- HfTiAuN [Cmcm, #63]: r2SCAN meta-GGA states at the Fermi level 0.28 per eV per atom
- Ba3Ag3In8 [C2/m, #12]: r2SCAN meta-GGA states at the Fermi level 0.49 per eV per atom
- Sc3AgZn2 [P4/mmm, #123]: r2SCAN meta-GGA states at the Fermi level 0.71 per eV per atom
- Co2Ni [C2/m, #12]: r2SCAN meta-GGA states at the Fermi level 0.93 per eV per atom